1. rutile HfO2 (P42/mnm), neutral Hf vacancy, 24-atom cell: PBE total spin moment m_s of the cell 3.998 μB, maximum atom-resolved spin moment 0.577 μB
2. willemite-II Si3N4 (I-43d), Sb substituting for Si, 16.7% Sb: RPBE (remark: doubtful) total spin moment m_s of the cell 0.394 μB, maximum atom-resolved spin moment 0.076 μB
3. TiO2 (Pnma), Nb dopant on a Ti site (Nb(Ti)), on 1 of 8 sublattice sites: LAK (remark: doubtful: the moment doesn't fit the electron count, so bands are partly filled on this k-mesh) total spin moment m_s of the cell 0.743 μB, maximum atom-resolved spin moment 0.177 μB
4. MgZnW2O8 (P2), Cl substituting for O (site 3 of 4), 1 in 16: r²SCAN total spin moment m_s of the cell 1 μB, maximum atom-resolved spin moment 0.778 μB